* monoclinic zirconium dioxide, O interstitial adjacent to Cl substituting for O, charge -2, spin 1/2, on the O site with 3 Zr at a mean 2.09 Å, about C1 symmetry, nucleus: Zr with 7 O at 2.05 to 2.21 Å, 3.38 Å from the atom with the most spin: DD-PBE0 on HSE06 geometries (remark: hardly checked against measurements for such a metal; the orbital term is left out, and may be large; the isotropic part lacks core polarization) ⁹¹Zr dipolar hyperfine term T (A∥ = a_iso + 2T) 0.65 MHz